Relaxed structures from a DFT study of these cases:
- N on Si's site with added H near the interface of pseudomorphic Si0.5Ge0.5 on Si(001)
- N on Si's site near the interface of pseudomorphic Si0.5Ge0.5 on Si(001)

They can include metastable forms and reference structures, such as a clean host or a free molecule. Learned potentials proposed many of the starting structures, and made any amorphous part.

A periodic cell (Ge60HNSi179), relaxed in r2SCAN:
241
Lattice="12.174 0 0 0 12.174 0 0 0 33.1968" pbc="T T T"
Ge 7.905 0.607 0.695
Si 11.585 1.83 0.679
Si 3.039 3.033 0.734
Si 6.665 4.278 0.677
Ge 10.339 5.483 0.674
Ge 1.829 6.681 0.722
Si 5.46 7.976 0.695
Ge 9.114 9.174 0.709
Ge 0.627 10.325 0.706
Si 4.264 11.583 0.729
Ge 0.022 0.031 2.117
Si 3.649 1.216 2.117
Ge 7.246 2.462 2.113
Ge 10.992 3.637 2.105
Si 2.411 4.825 2.118
Ge 6.069 6.119 2.061
Ge 9.781 7.326 2.137
Si 1.225 8.506 2.129
Si 4.888 9.772 2.103
Si 8.477 10.971 2.132
Si 1.862 0.615 3.521
Si 5.444 1.792 3.523
Ge 9.124 3.044 3.526
Si 0.624 4.259 3.526
Ge 4.228 5.476 3.508
Ge 7.897 6.731 3.534
Si 11.634 7.882 3.525
Ge 3.055 9.149 3.515
Si 6.681 10.364 3.517
Ge 10.318 11.559 3.513
Ge 1.224 2.427 4.948
Si 0.023 6.064 4.895
Si 3.646 7.303 4.909
Si 7.285 8.562 4.905
Ge 10.991 9.701 4.912
Si 2.464 11.001 4.911
Si 6.08 12.171 4.907
Ge 9.724 1.212 4.996
Ge 4.864 3.617 4.95
Ge 8.496 4.872 4.971
Si 7.853 0.608 6.333
Ge 1.845 6.651 6.32
Ge 5.475 7.894 6.297
Ge 9.124 9.082 6.33
Ge 0.645 10.408 6.342
Si 4.266 11.587 6.283
Si 11.578 1.808 6.38
Si 3.039 3.046 6.37
Si 6.69 4.21 6.362
Ge 10.396 5.469 6.355
Ge 3.659 1.203 7.749
Si 7.271 2.402 7.726
Si 10.996 3.615 7.733
Ge 1.203 8.509 7.746
Ge 4.852 9.766 7.707
Ge 8.553 10.978 7.73
Si 0.011 0.028 7.79
Si 2.467 4.838 7.754
Ge 6.085 6.04 7.76
Si 9.723 7.269 7.765
Si 5.49 1.843 9.148
Ge 9.141 2.992 9.09
Si 7.928 6.674 9.13
Si 10.388 11.531 9.148
Si 1.825 0.603 9.168
Ge 0.637 4.22 9.166
Si 4.251 5.424 9.159
Ge 11.531 7.88 9.194
Ge 3.036 9.135 9.185
Ge 6.704 10.349 9.153
Si 4.841 3.614 10.539
Ge 8.524 4.847 10.523
Si 2.407 10.979 10.545
Ge 6.116 0.041 10.579
Ge 9.756 1.159 10.569
Si 1.273 2.396 10.583
Si 0.042 6.049 10.577
Ge 3.663 7.244 10.586
Ge 7.319 8.477 10.568
Si 10.925 9.734 10.562
Si 7.947 0.588 12.012
Ge 11.627 1.77 11.997
Si 3.063 3.021 11.967
Ge 6.678 4.184 11.952
Ge 10.383 5.441 11.959
Si 1.831 6.615 11.981
Si 5.497 7.857 11.969
Si 9.134 9.153 11.961
Ge 0.593 10.343 11.952
Ge 4.225 11.577 11.954
Ge 4.895 9.7 13.342
Si 3.655 1.225 13.36
Si 7.343 2.388 13.382
Ge 10.96 3.602 13.443
Si 2.446 4.82 13.371
Ge 6.064 6.04 13.398
Ge 9.712 7.304 13.354
Ge 1.229 8.465 13.356
Si 8.573 10.949 13.362
Si 0.014 12.118 13.429
Ge 1.873 0.567 14.794
Ge 5.488 1.799 14.771
Si 9.096 2.987 14.816
Si 0.653 4.234 14.768
Si 4.231 5.423 14.797
Si 7.928 6.601 14.757
Ge 11.549 7.914 14.809
Ge 3.078 9.059 14.809
Ge 6.746 10.343 14.769
Si 10.363 11.524 14.777
Ge 7.347 8.429 16.144
Ge 9.692 1.129 16.235
Ge 1.222 2.427 16.208
Si 4.864 3.63 16.172
Si 8.526 4.818 16.164
Ge 0.04 6.04 16.19
Si 3.677 7.229 16.199
Si 10.964 9.757 16.199
Si 6.087 12.146 16.189
Ge 2.511 10.905 16.283
Si 6.702 4.194 17.523
Si 10.352 5.405 17.538
Si 5.519 7.828 17.544
Si 9.163 9.06 17.549
Si 11.546 1.789 17.588
Si 3.084 3.015 17.58
Si 1.874 6.679 17.586
Si 0.597 10.332 17.591
Si 7.827 0.475 17.659
Si 4.399 11.513 17.675
Si 7.264 2.385 18.935
Si 10.944 3.616 18.934
Si 2.46 4.846 18.936
Si 6.114 6.011 18.895
Si 9.818 7.252 18.887
Si 1.317 8.537 18.93
Si 12.087 12.131 18.947
Si 3.661 1.192 18.958
Si 5.163 9.647 18.984
Si 8.335 10.708 18.987
N 6.847 9.884 19.945
Si 7.952 6.669 20.209
Si 1.782 0.594 20.281
Si 5.445 1.867 20.344
Si 9.101 3.027 20.276
Si 0.608 4.253 20.276
Si 4.272 5.503 20.287
Si 11.628 7.915 20.271
Si 3.186 9.185 20.29
Si 10.203 11.507 20.295
H 6.555 10.755 20.585
Si 7.282 8.604 21.348
Si 1.206 2.435 21.641
Si 8.516 4.875 21.631
Si 0.009 6.086 21.636
Si 3.649 7.329 21.633
Si 10.969 9.737 21.628
Si 2.465 10.984 21.648
Si 6.053 0.099 21.709
Si 9.688 1.208 21.653
Si 4.852 3.701 21.658
Si 5.508 8.027 22.879
Si 9.053 9.198 22.875
Si 7.862 0.685 23.033
Si 11.538 1.836 22.984
Si 3.025 3.072 23.005
Si 6.688 4.306 23.001
Si 10.337 5.502 22.982
Si 1.822 6.72 22.995
Si 0.617 10.371 22.983
Si 4.249 11.657 23.027
Si 10.943 3.676 24.349
Si 6.103 6.184 24.292
Si 9.677 7.361 24.283
Si 1.205 8.549 24.347
Si 4.864 9.793 24.32
Si 8.495 10.996 24.322
Si 12.165 0.022 24.35
Si 3.618 1.267 24.392
Si 7.304 2.502 24.392
Si 2.425 4.901 24.356
Si 1.795 0.653 25.732
Si 5.466 1.871 25.722
Si 9.13 3.093 25.738
Si 0.592 4.295 25.71
Si 4.271 5.541 25.673
Si 7.904 6.739 25.7
Si 11.519 7.958 25.67
Si 3.044 9.161 25.69
Si 6.684 10.377 25.698
Si 10.327 11.584 25.694
Si 12.139 6.132 27.05
Si 6.078 0.03 27.064
Si 9.729 1.241 27.069
Si 1.193 2.478 27.086
Si 4.87 3.71 27.058
Si 8.517 4.918 27.081
Si 3.641 7.34 27.058
Si 7.293 8.557 27.067
Si 10.939 9.769 27.066
Si 2.428 10.986 27.059
Si 7.901 0.632 28.43
Si 11.55 1.853 28.441
Si 3.039 3.09 28.421
Si 6.69 4.293 28.436
Si 10.338 5.517 28.442
Si 1.806 6.732 28.412
Si 5.466 7.935 28.423
Si 9.116 9.16 28.435
Si 0.603 10.374 28.419
Si 4.252 11.592 28.424
Si 0.005 0.025 29.791
Si 3.646 1.251 29.78
Si 7.291 2.456 29.796
Si 10.943 3.679 29.799
Si 2.422 4.908 29.785
Si 6.071 6.112 29.795
Si 9.723 7.335 29.803
Si 1.209 8.555 29.787
Si 4.86 9.761 29.781
Si 8.512 10.986 29.798
Si 11.558 7.941 31.148
Si 6.678 10.368 31.15
Si 10.352 11.591 31.147
Si 1.834 0.628 31.159
Si 5.46 1.848 31.159
Si 9.12 3.059 31.157
Si 0.61 4.275 31.151
Si 4.247 5.503 31.163
Si 7.892 6.718 31.16
Si 3.042 9.152 31.151
Si 6.051 0.009 32.513
Si 9.761 1.238 32.517
Si 1.23 2.452 32.528
Si 4.837 3.667 32.533
Si 8.477 4.873 32.508
Si 0 6.108 32.488
Si 3.661 7.337 32.522
Si 7.273 8.542 32.516
Si 10.953 9.765 32.502
Si 2.469 10.977 32.523

A periodic cell (Ge60HNSi179), relaxed in r2SCAN:
241
Lattice="12.174 0 0 0 12.174 0 0 0 33.1968" pbc="T T T"
Ge 7.912 0.587 0.698
Si 11.592 1.81 0.682
Si 3.047 3.014 0.738
Si 6.681 4.256 0.678
Ge 10.348 5.464 0.671
Ge 1.835 6.663 0.72
Si 5.467 7.955 0.693
Ge 9.118 9.154 0.705
Ge 0.626 10.3 0.705
Si 4.268 11.563 0.733
Ge 0.025 0.014 2.117
Si 3.654 1.202 2.12
Ge 7.253 2.446 2.117
Ge 10.997 3.623 2.106
Si 2.415 4.812 2.118
Ge 6.077 6.102 2.058
Ge 9.786 7.312 2.134
Si 1.228 8.49 2.13
Si 4.893 9.755 2.103
Si 8.482 10.955 2.132
Si 1.861 0.615 3.521
Si 5.444 1.794 3.526
Ge 9.126 3.046 3.529
Si 0.624 4.26 3.526
Ge 4.229 5.477 3.506
Ge 7.897 6.732 3.532
Si 11.633 7.882 3.525
Ge 3.054 9.15 3.515
Si 6.68 10.365 3.518
Ge 10.317 11.56 3.514
Si 6.078 0.002 4.909
Ge 1.221 2.432 4.949
Si 0.02 6.069 4.895
Si 3.644 7.309 4.907
Si 7.284 8.567 4.903
Ge 10.992 9.707 4.913
Si 2.464 11.007 4.912
Ge 9.722 1.217 4.998
Ge 4.859 3.623 4.95
Ge 8.492 4.879 4.971
Si 7.846 0.63 6.336
Ge 1.838 6.672 6.318
Ge 5.468 7.916 6.296
Ge 9.118 9.104 6.328
Ge 0.64 10.432 6.342
Si 4.26 11.608 6.286
Si 11.571 1.829 6.381
Si 3.031 3.067 6.372
Si 6.678 4.233 6.362
Ge 10.387 5.491 6.354
Si 7.257 2.43 7.726
Si 10.984 3.642 7.732
Ge 1.198 8.537 7.743
Ge 4.846 9.791 7.708
Ge 8.546 11.003 7.73
Si 0.005 0.056 7.793
Ge 3.651 1.229 7.753
Si 2.455 4.864 7.755
Ge 6.072 6.068 7.761
Si 9.715 7.296 7.763
Ge 9.121 3.039 9.087
Si 7.913 6.718 9.125
Si 10.377 11.57 9.147
Si 1.813 0.646 9.175
Si 5.475 1.887 9.153
Ge 0.618 4.262 9.166
Si 4.231 5.47 9.162
Ge 11.52 7.924 9.188
Ge 3.025 9.174 9.186
Ge 6.693 10.39 9.154
Si 4.824 3.667 10.543
Ge 8.508 4.9 10.519
Si 2.393 11.021 10.546
Ge 6.101 0.085 10.58
Ge 9.733 1.206 10.557
Si 1.256 2.447 10.587
Si 0.027 6.101 10.573
Ge 3.641 7.291 10.597
Ge 7.304 8.522 10.568
Si 10.912 9.777 10.562
Si 7.929 0.648 12.011
Ge 11.594 1.83 11.984
Si 3.04 3.099 11.974
Ge 6.658 4.259 11.952
Ge 10.36 5.52 11.951
Si 1.799 6.676 11.994
Si 5.479 7.916 11.972
Si 9.115 9.213 11.96
Ge 0.578 10.391 11.953
Ge 4.205 11.636 11.955
Si 3.628 1.297 13.348
Ge 4.872 9.76 13.343
Si 12.146 0.001 13.405
Si 7.328 2.464 13.367
Ge 10.948 3.685 13.415
Si 2.434 4.902 13.398
Ge 6.05 6.114 13.414
Ge 9.687 7.375 13.367
Ge 1.187 8.521 13.382
Si 8.55 11.009 13.361
Ge 5.463 1.898 14.745
Ge 1.82 0.65 14.751
Si 9.087 3.095 14.782
Si 0.621 4.314 14.769
Si 4.221 5.531 14.833
Si 7.903 6.698 14.782
Ge 3.057 9.111 14.809
Ge 6.718 10.418 14.769
Si 10.339 11.577 14.779
Ge 11.494 7.996 14.853
Si 6.051 0.072 16.15
Ge 9.704 1.243 16.163
Ge 1.191 2.496 16.191
Si 4.856 3.72 16.176
Si 8.518 4.908 16.161
Ge 0.01 6.109 16.209
Ge 7.312 8.527 16.182
Ge 2.42 10.978 16.21
Si 3.692 7.343 16.27
Si 10.873 9.831 16.27
Si 7.828 0.671 17.541
Si 6.682 4.347 17.523
Si 11.528 1.851 17.581
Si 3.048 3.111 17.552
Si 10.317 5.5 17.568
Si 1.857 6.742 17.593
Si 0.565 10.376 17.59
Si 4.274 11.656 17.551
Si 5.519 8.026 17.663
Si 9.04 9.202 17.671
Si 3.592 1.273 18.898
Si 7.273 2.513 18.882
Si 10.929 3.675 18.932
Si 2.445 4.906 18.939
Si 6.122 6.14 18.948
Si 9.749 7.333 18.946
Si 1.293 8.577 18.939
Si 12.064 12.171 18.936
Si 5.047 9.983 18.988
Si 8.221 11.043 18.987
N 6.54 10.798 19.95
Si 5.449 1.861 20.219
Si 1.768 0.605 20.268
Si 9.115 3.018 20.279
Si 0.606 4.268 20.276
Si 4.286 5.493 20.284
Si 7.956 6.665 20.332
Si 11.614 7.925 20.285
Si 3.176 9.2 20.293
Si 10.194 11.522 20.294
H 6.83 9.934 20.594
Si 6.111 12.09 21.349
Si 9.735 1.2 21.639
Si 1.21 2.434 21.632
Si 4.878 3.651 21.641
Si 8.54 4.826 21.648
Si 0.013 6.086 21.646
Si 3.697 7.32 21.649
Si 10.924 9.716 21.643
Si 2.418 10.963 21.634
Si 7.346 8.418 21.715
Si 7.881 0.496 22.884
Si 4.337 11.501 22.875
Si 11.568 1.806 22.994
Si 3.052 3.021 22.983
Si 6.709 4.223 23.001
Si 10.363 5.452 23.004
Si 1.853 6.689 22.986
Si 5.527 7.839 23.028
Si 9.145 9.043 23.031
Si 0.594 10.329 22.984
Si 3.713 1.164 24.282
Si 7.289 2.342 24.292
Si 2.449 4.848 24.349
Si 1.221 8.504 24.349
Si 4.895 9.701 24.318
Si 8.527 10.905 24.325
Si 0.006 12.152 24.349
Si 10.966 3.625 24.357
Si 6.088 6.024 24.392
Si 9.774 7.257 24.395
Si 1.87 0.571 25.666
Si 5.488 1.784 25.697
Si 9.121 2.979 25.675
Si 0.623 4.236 25.71
Si 4.263 5.428 25.736
Si 7.925 6.652 25.726
Si 11.594 7.875 25.738
Si 3.062 9.115 25.688
Si 6.704 10.316 25.699
Si 10.345 11.539 25.698
Si 1.252 2.4 27.046
Si 9.747 1.184 27.068
Si 4.877 3.6 27.079
Si 8.524 4.809 27.061
Si 0.024 6.053 27.092
Si 3.659 7.282 27.06
Si 7.311 8.491 27.068
Si 10.961 9.716 27.069
Si 2.45 10.932 27.057
Si 6.096 12.138 27.065
Si 7.916 0.581 28.43
Si 11.59 1.798 28.412
Si 3.054 3.008 28.439
Si 6.703 4.22 28.436
Si 10.353 5.436 28.425
Si 1.846 6.676 28.443
Si 5.481 7.884 28.425
Si 9.132 9.108 28.432
Si 0.62 10.334 28.419
Si 4.268 11.54 28.428
Si 3.658 1.187 29.8
Si 7.308 2.399 29.804
Si 10.978 3.619 29.789
Si 2.457 4.847 29.797
Si 6.088 6.056 29.788
Si 9.735 7.271 29.783
Si 1.225 8.512 29.789
Si 4.874 9.711 29.783
Si 8.525 10.936 29.797
Si 0.021 12.156 29.79
Si 11.564 7.898 31.136
Si 10.362 11.556 31.143
Si 1.84 0.586 31.172
Si 5.472 1.806 31.169
Si 9.144 3.014 31.151
Si 0.63 4.236 31.152
Si 4.272 5.459 31.171
Si 7.905 6.676 31.152
Si 3.053 9.117 31.155
Si 6.689 10.33 31.15
Si 9.773 1.203 32.52
Si 1.242 2.42 32.533
Si 4.855 3.63 32.542
Si 8.495 4.837 32.5
Si 0.012 6.075 32.483
Si 3.673 7.302 32.52
Si 7.283 8.505 32.511
Si 10.959 9.728 32.493
Si 2.475 10.941 32.532
Si 6.061 12.146 32.519

A periodic cell (Ge60HNSi179, charge +1, net moment 1 μB), relaxed in r2SCAN:
241
Lattice="12.174 0 0 0 12.174 0 0 0 33.1968" pbc="T T T"
Ge 7.907 0.603 0.698
Si 11.587 1.825 0.682
Si 3.04 3.029 0.736
Si 6.667 4.274 0.68
Ge 10.341 5.479 0.677
Ge 1.83 6.677 0.724
Si 5.461 7.971 0.697
Ge 9.115 9.169 0.711
Ge 0.627 10.32 0.707
Si 4.265 11.579 0.732
Ge 0.022 0.027 2.118
Si 3.65 1.212 2.118
Ge 7.247 2.459 2.114
Ge 10.993 3.633 2.107
Si 2.412 4.821 2.119
Ge 6.071 6.115 2.063
Ge 9.783 7.322 2.138
Si 1.226 8.503 2.131
Si 4.89 9.768 2.104
Si 8.478 10.967 2.134
Si 1.862 0.613 3.521
Si 5.444 1.79 3.523
Ge 9.125 3.042 3.527
Si 0.625 4.257 3.526
Ge 4.229 5.474 3.508
Ge 7.898 6.729 3.534
Si 11.635 7.88 3.525
Ge 3.056 9.147 3.516
Si 6.681 10.362 3.517
Ge 10.318 11.557 3.514
Ge 1.224 2.425 4.947
Ge 4.864 3.615 4.95
Si 0.023 6.062 4.895
Si 3.646 7.302 4.908
Si 7.285 8.56 4.904
Ge 10.992 9.7 4.912
Si 2.464 10.999 4.911
Si 6.08 12.169 4.906
Ge 9.725 1.21 4.995
Ge 8.497 4.87 4.97
Si 7.853 0.608 6.331
Ge 1.845 6.651 6.318
Ge 5.475 7.894 6.295
Ge 9.124 9.082 6.328
Ge 0.645 10.408 6.34
Si 4.266 11.587 6.282
Si 11.578 1.808 6.378
Si 3.039 3.046 6.368
Si 6.689 4.21 6.36
Ge 10.395 5.469 6.353
Ge 3.659 1.204 7.747
Si 7.27 2.403 7.723
Si 10.995 3.616 7.73
Ge 1.202 8.51 7.743
Ge 4.852 9.767 7.703
Ge 8.554 10.979 7.726
Si 0.011 0.029 7.787
Si 2.466 4.838 7.752
Ge 6.084 6.041 7.758
Si 9.723 7.269 7.762
Si 5.489 1.846 9.145
Ge 9.14 2.995 9.086
Si 7.926 6.676 9.126
Ge 6.704 10.351 9.148
Si 10.387 11.532 9.144
Si 1.824 0.606 9.165
Ge 0.635 4.222 9.162
Si 4.249 5.427 9.156
Ge 11.53 7.881 9.19
Ge 3.036 9.137 9.18
Si 4.84 3.618 10.536
Ge 8.523 4.85 10.517
Si 2.406 10.981 10.539
Ge 6.116 0.043 10.573
Ge 9.755 1.161 10.562
Si 1.272 2.4 10.579
Si 0.041 6.052 10.573
Ge 3.661 7.247 10.582
Ge 7.318 8.48 10.562
Si 10.923 9.736 10.556
Ge 6.678 4.19 11.947
Ge 0.592 10.347 11.945
Ge 4.224 11.582 11.946
Si 7.945 0.592 12.006
Ge 11.626 1.773 11.99
Si 3.062 3.028 11.963
Ge 10.38 5.446 11.953
Si 1.828 6.619 11.977
Si 5.496 7.861 11.963
Si 9.132 9.157 11.954
Ge 9.71 7.309 13.349
Ge 1.224 8.47 13.35
Ge 4.893 9.705 13.333
Si 3.654 1.23 13.352
Si 7.342 2.394 13.374
Ge 10.96 3.607 13.434
Si 2.446 4.827 13.368
Ge 6.063 6.046 13.393
Si 8.572 10.953 13.354
Si 0.012 12.121 13.42
Ge 1.87 0.574 14.782
Ge 5.487 1.807 14.761
Si 9.095 2.996 14.807
Si 0.65 4.241 14.761
Si 4.231 5.432 14.794
Si 7.926 6.609 14.753
Ge 11.543 7.921 14.805
Ge 3.077 9.061 14.798
Ge 6.743 10.349 14.759
Si 10.361 11.527 14.768
Ge 7.344 8.44 16.139
Ge 9.698 1.137 16.22
Ge 1.218 2.431 16.197
Si 4.864 3.636 16.165
Si 8.528 4.826 16.155
Ge 0.037 6.045 16.183
Si 3.674 7.239 16.197
Si 10.959 9.765 16.196
Si 6.085 12.153 16.176
Ge 2.502 10.905 16.266
Si 6.702 4.209 17.511
Si 10.35 5.414 17.533
Si 5.519 7.839 17.543
Si 7.828 0.49 17.639
Si 11.546 1.796 17.58
Si 3.079 3.024 17.567
Si 1.871 6.681 17.579
Si 9.155 9.068 17.55
Si 0.595 10.334 17.583
Si 4.39 11.522 17.654
Si 3.64 1.19 18.937
Si 7.285 2.401 18.916
Si 10.947 3.624 18.926
Si 2.456 4.848 18.929
Si 6.112 6.02 18.894
Si 9.816 7.259 18.885
Si 1.307 8.535 18.92
Si 12.091 12.136 18.933
Si 5.136 9.664 18.98
Si 8.346 10.739 18.983
N 6.828 9.941 19.987
Si 7.949 6.681 20.206
Si 1.776 0.597 20.277
Si 5.436 1.895 20.284
Si 9.106 3.044 20.273
Si 0.608 4.256 20.273
Si 4.271 5.5 20.278
Si 11.626 7.914 20.27
Si 3.172 9.172 20.289
Si 10.217 11.513 20.295
H 6.551 10.762 20.59
Si 7.281 8.607 21.376
Si 9.709 1.222 21.637
Si 1.205 2.437 21.637
Si 8.518 4.887 21.633
Si 0.009 6.086 21.634
Si 3.647 7.318 21.636
Si 10.969 9.735 21.626
Si 2.444 10.974 21.634
Si 4.852 3.704 21.666
Si 5.994 0.278 21.84
Si 5.501 8.012 22.889
Si 9.066 9.191 22.887
Si 11.547 1.836 22.989
Si 3.023 3.067 23.003
Si 6.694 4.303 22.999
Si 10.342 5.5 22.985
Si 1.821 6.712 22.997
Si 0.612 10.362 22.989
Si 4.208 11.612 23.049
Si 7.923 0.675 23.055
Si 6.104 6.172 24.302
Si 9.683 7.35 24.292
Si 4.871 9.768 24.342
Si 8.504 10.973 24.344
Si 12.166 0.016 24.351
Si 3.621 1.271 24.397
Si 7.3 2.504 24.398
Si 10.946 3.674 24.351
Si 2.426 4.896 24.36
Si 1.206 8.54 24.35
Si 1.796 0.64 25.735
Si 5.47 1.86 25.73
Si 9.138 3.082 25.74
Si 0.595 4.288 25.715
Si 4.271 5.532 25.678
Si 7.907 6.731 25.705
Si 11.523 7.951 25.677
Si 3.039 9.149 25.701
Si 6.687 10.37 25.714
Si 10.337 11.578 25.706
Si 6.081 0.023 27.076
Si 9.733 1.234 27.076
Si 1.2 2.471 27.088
Si 4.871 3.704 27.064
Si 8.516 4.908 27.083
Si 12.142 6.124 27.055
Si 3.643 7.329 27.066
Si 7.296 8.546 27.076
Si 10.943 9.759 27.074
Si 2.432 10.978 27.067
Si 7.905 0.626 28.438
Si 11.556 1.845 28.445
Si 3.042 3.081 28.427
Si 6.692 4.284 28.441
Si 10.34 5.507 28.443
Si 1.807 6.724 28.419
Si 5.468 7.927 28.43
Si 9.119 9.152 28.441
Si 0.606 10.366 28.426
Si 4.254 11.585 28.432
Si 0.008 0.017 29.796
Si 3.648 1.245 29.787
Si 7.294 2.449 29.802
Si 10.948 3.672 29.802
Si 2.424 4.9 29.79
Si 6.073 6.104 29.8
Si 9.724 7.325 29.805
Si 1.212 8.547 29.793
Si 4.863 9.753 29.787
Si 8.514 10.978 29.804
Si 1.836 0.622 31.164
Si 5.462 1.842 31.164
Si 9.123 3.052 31.16
Si 0.613 4.268 31.156
Si 4.249 5.496 31.167
Si 7.894 6.711 31.164
Si 11.559 7.933 31.15
Si 3.044 9.146 31.156
Si 6.68 10.362 31.154
Si 10.354 11.585 31.151
Si 6.053 0.003 32.516
Si 9.763 1.232 32.521
Si 1.232 2.446 32.532
Si 4.839 3.661 32.536
Si 8.48 4.867 32.511
Si 0.002 6.102 32.491
Si 3.663 7.331 32.525
Si 7.275 8.536 32.519
Si 10.954 9.758 32.504
Si 2.47 10.971 32.527
